First-principles data

According to HSE06 hybrid DFT, an Y interstitial defect (Y<sub>i</sub>) in diamond cubic silicon (charge 0, spin 3/2, about Td symmetry, nucleus: Y with 10 Si at 2.56 to 2.84 Å, part of the defect and with the most spin) (remark: the ground state is unsure; probably depends on the cell's size) has an atomic spin population (Voronoi partitioning) of 0.434 electrons, a s-orbital spin population in the atom's PAW sphere of 0.007 electrons, a p-projected spin magnetization within the atom's PAW sphere of 0.029 electrons, a d-orbital spin population in the atom's PAW sphere of 0.398 electrons and a f-orbital spin population in the atom's PAW sphere of 0.001 electrons.